First-principles data

Crystal & Space group & System & Functional & Remark & Result \\
\hline
tetragonal N$_{5}$NbTi$_{4}$ & I4/m & - & r2SCAN meta-GGA & - & E$_{f}$ -1.78 eV per atom \\
Y2Sc3Pd4Si6 & Immm & (013) surface & r2SCAN meta-GGA & - & electron work function 3.40 eV \\
monoclinic Se$_{5}$V & C2/m & - & r2SCAN+rVV10 & - & volume per atom 24.2 Å3/atom \\
trigonal N$_{2}$OTi$_{6}$ & P$\bar{3}$1m & (2$\bar{1}$$\bar{1}$1)-oriented surface & r2SCAN+rVV10 & - & specific surface energy 2.13 J m-2 \\
Bi2Te3-type In2Te3 & R-3m & - & rev-vdW-DF2 & - & net magnetic moment μ 0.00 Bohr magnetons per atom \\
monoclinic Al$_{31}$GaGe$_{16}$Te$_{16}$ & P2 & - & HSEsol & - & volume per atom 26.2 Å3/atom \\
Rh2ZnGa & P4/mmm & - & r2SCAN meta-GGA & - & net magnetic moment μ 0.00 Bohr magnetons per atom \\
monoclinic Bi$_{5}$CuS$_{8}$ & C2 & (001)-oriented surface & r2SCAN+rVV10 & may be polar & specific surface energy 0.50 J m-2 \\
NaNi2O4 & P2/m & - & r2SCAN meta-GGA & - & volume per atom 10.8 Å3/atom \\
cubic Bi$_{3}$Sr & Pm$\bar{3}$m & - & DFT (PBEsol) & - & net magnetic moment μ 0.00 Bohr magnetons per atom \\
Ag2HgGeTe3S & Cm & - & HSEsol & - & calculated minimum direct band gap 0.51 eV; volumetric mass density 6.57 g/cm^3; energy relative to competing phases 32 meV/atom \\
rhombohedral Li$_{2}$NbO$_{6}$Ta & R3 & Be$_\text{i}$ center & the study of a defect in HSE06 (with r2SCAN's lattice and size correction) & - & deepest defect transition level measured from the nearer of the VBM and CBM (HSE06) 0.69 eV \\
tetragonal Ge$_{3}$Ni$_{2}$Y & I4/mmm & compare: mixture & RPBE & - & DFT-RPBE band gap energy E$_{g}$ 0.00 eV \\
zinc-blende InP & F-43m & - & r2SCAN meta-GGA & - & net magnetic moment μ 0.00 Bohr magnetons per atom \\
orthorhombic CdHg$_{2}$SeTe$_{2}$ & Cmc2$_{1}$ & - & r2SCAN+rVV10 & - & E$_{f}$ -0.31 eV per atom \\
tetragonal O$_{4}$VZn$_{2}$ & P4$_{1}$22 & - & r2SCAN meta-GGA & the magnetic order is undecided & maximum on-site magnetic moment 0.80 μ_B; spontaneous magnetization 0.16 T; energy gain of the FM state over the most stable alternative spin configuration 1 meV per magnetic atom \\